Calculated properties

4H-SiC, (Sc(Si)–Si(C)) defect complex, 4H polytype, charge +3, on the Si site with 4 C at 1.88 to 1.89 Å and the C site with 4 Si at 1.89 Å, atom: Sc with 6 Si at 2.30 to 2.82 Å and 4 C at 2.36 to 2.69 Å, part of the defect by HSE06 ΔSCF on r²SCAN geometries (remark: such values missed their lab check, which had only other elements) -> core-level Sc 2p binding-energy shift (relative to Sc on Si's site at charge -1) 1.66 eV